Calculated properties

When orthorhombic scandium cobalt nickel boride Sc2CoNi5B4 (space group Cmmm) is calculated with PBEsol, the density of states within about 0.4 eV of the Fermi level is 0.507 states/eV per atom, the shear modulus (Hill average) is 129.7 GPa, the Young's modulus (Hill average) is 326.8 GPa, the highest zone-centre vibration of the computed cell is 703.2 cm⁻¹, the Poisson's ratio (Hill average) is 0.260 and the longitudinal speed of sound in a polycrystal is 7.762 km/s.

When tetragonal intermetallic Al2Pt (space group I4/mcm) (lattice fixed to that of Al2Cu) is calculated with PBEsol, the density of states within about 0.4 eV of the Fermi level is 0.317 states/eV per atom, the Drude plasma energy (mean over directions) is 7.220 eV, the Drude plasma energy (in the basal plane) is 7.632 eV, the Drude plasma energy (along c) is 6.316 eV, the resistivity times mean free path, ρλ (mean over directions) is 9.131 10⁻¹⁶ Ω m² and the resistivity times mean free path, ρλ (in the basal plane) is 8.497 10⁻¹⁶ Ω m².

We ran LDA on rhombohedral gold nickel oxide AuNiO2 (space group R-3m) and found that its density of states within about 0.4 eV of the Fermi level is 0.656 states/eV per atom, its spin polarisation near the Fermi level is 27.62 % and its largest spin moment on one atom is 0.468 μB.

We ran r2SCAN+SOC on MgCdZr2Zn2 (space group Imma) and found that its density of states within about 0.4 eV of the Fermi level is 0.509 states/eV per atom and its energy of mixing from MgZrZn and CdZrZn in the P4/nmm structure is -21.95 meV/atom.

When Lu6SeS12 (space group R-3) is calculated with r2SCAN+SOC (remark: doubtful), the density of states within about 0.4 eV of the Fermi level is 0.122 states/eV per atom.

When Heusler VCo2Ga is calculated with LDA, the density of states within about 0.4 eV of the Fermi level is 0.957 states/eV per atom, the spin polarisation near the Fermi level is 22.54 % and the largest spin moment on one atom is 0.838 μB.

When D019 Ti3In is calculated with HSE03, the density of states within about 0.4 eV of the Fermi level is 0.811 states/eV per atom.

We ran PBEsol on Sr2Pd2Au2SiGe3 (space group C2) and found that its density of states within about 0.4 eV of the Fermi level is 0.446 states/eV per atom, its shear modulus (Hill average) is 34.87 GPa, its Young's modulus (Hill average) is 92.48 GPa, its highest zone-centre vibration of the computed cell is 301.9 cm⁻¹, its energy of mixing from SrPdAuSi2 and SrPdAuGe2 in the I-4m2 structure is -2.709 meV/atom and its Poisson's ratio (Hill average) is 0.326.

When orthorhombic intermetallic MgNbPt2 (space group Cmmm) is calculated with r²SCAN, the density of states within about 0.4 eV of the Fermi level is 0.389 states/eV per atom and the highest zone-centre vibration of the computed cell is 323.5 cm⁻¹.

We ran HSE06 on orthorhombic intermetallic TaNi2 (space group Cmcm) (lattice fixed to that of TaPt2) and found that its density of states within about 0.4 eV of the Fermi level is 0.338 states/eV per atom and its highest zone-centre vibration of the computed cell is 190.5 cm⁻¹.

When tetragonal platinum nickel palladium silicide Pt4NiPd3Si4 (space group I-42m) is calculated with WC, the density of states within about 0.4 eV of the Fermi level is 0.187 states/eV per atom.

When orthorhombic intermetallic Ti6NbV2Zn3 (space group Cmmm) is calculated with HSE06, the density of states within about 0.4 eV of the Fermi level is 0.918 states/eV per atom, the highest zone-centre vibration of the computed cell is 287.7 cm⁻¹ and the energy of mixing from Ti2VZn and Ti2NbZn in the P4/mmm structure is 9.919 meV/atom.

We ran r²SCAN on tetragonal yttrium rhodium lead silicide Y4Rh4PbSi3 (space group I4mm) and found that its density of states within about 0.4 eV of the Fermi level is 0.663 states/eV per atom.

When orthorhombic Cu2SnGeO6 (space group Pmm2) is calculated with PBEsol+SOC (remark: not the ground state), the density of states within about 0.4 eV of the Fermi level is 0.254 states/eV per atom, the largest spin moment on one atom is 0.504 μB and the largest orbital moment on one atom, in size is 0.046 μB.

When orthorhombic intermetallic Pd3Pt5 (space group Amm2) is calculated with WC, the density of states within about 0.4 eV of the Fermi level is 1.668 states/eV per atom.

When orthorhombic Ba2Zn2SiPb (space group Amm2) is calculated with HISS, the density of states within about 0.4 eV of the Fermi level is 0.243 states/eV per atom.

We ran rVV10 on monoclinic ZrTaSn2S4Se4 (space group C2/m) and found that its density of states within about 0.4 eV of the Fermi level is 0.275 states/eV per atom and its energy of mixing from ZrSnS2Se2 and TaSnS2Se2 in the P-3m1 structure is -1.479 meV/atom.

We ran r2SCAN+rVV10 on hexagonal intermetallic Ni3Sn (space group P6_3/mmc) and found that its density of states within about 0.4 eV of the Fermi level is 0.786 states/eV per atom.

We ran HSE06 on tetragonal intermetallic Sc6Co4NiPd (space group I4/mmm) and found that its density of states within about 0.4 eV of the Fermi level is 0.352 states/eV per atom, its spin polarisation near the Fermi level is 31.67 %, its largest spin moment on one atom is 1.522 μB and its energy of mixing from Sc3Co2Pd and Sc3Co2Ni in the P4/mmm structure is 7.972 meV/atom.

When monoclinic Sr2Mg2Ag4AlIn3 (space group Cm) is calculated with PBEsol, the density of states within about 0.4 eV of the Fermi level is 0.418 states/eV per atom, the shear modulus (Hill average) is 24.03 GPa, the Young's modulus (Hill average) is 62.42 GPa, the highest zone-centre vibration of the computed cell is 255.7 cm⁻¹, the energy of mixing from SrMgAg2In2 and SrMgAg2Al2 in the P-3m1 structure is 2.137 meV/atom and the Poisson's ratio (Hill average) is 0.299.

We ran MS-PBEl on tetragonal tantalum zirconium carbide TaZr2C3 (space group P4/nmm) and found that its density of states within about 0.4 eV of the Fermi level is 0.226 states/eV per atom.

When monoclinic lanthanum iron aluminum carbide La2Fe2Al2C (space group C2/m) is calculated with HSE06, the density of states within about 0.4 eV of the Fermi level is 0.362 states/eV per atom.

When tetragonal intermetallic Cd2InBi (space group P4/mmm) is calculated with PBEsol, the density of states within about 0.4 eV of the Fermi level is 0.457 states/eV per atom and the highest zone-centre vibration of the computed cell is 108.8 cm⁻¹.

We ran PBEsol+D3 on rhombohedral intermetallic Mg2AgZn3 (space group R-3m) and found that its density of states within about 0.4 eV of the Fermi level is 0.256 states/eV per atom.